{"compound": "Ca4Se3", "space_group": "R-3m", "method": "PBEsol", "DOS near EF (about ±0.2 eV) [states/eV per atom]": 0.224}
{"compound": "Ag7Zn3", "space_group": "C2/m", "system": "biaxial ε∥ = -2%, (001) plane", "method": "r²SCAN", "DOS near EF (about ±0.2 eV) [states/eV per atom]": 0.237, "energy relative to the unstrained structure [meV atom⁻¹]": 4.230, "mean in-plane stress (negative in compression) [GPa]": -2.278}
{"compound": "SnC", "space_group": "Imm2", "method": "LDA", "DOS near EF (about ±0.2 eV) [states/eV per atom]": 0.242}
{"compound": "Cu3AsS4", "space_group": "P-43m", "system": "-1% biaxial strain in the (111) plane", "method": "HSE06", "DOS near EF (about ±0.2 eV) [states/eV per atom]": 0.096}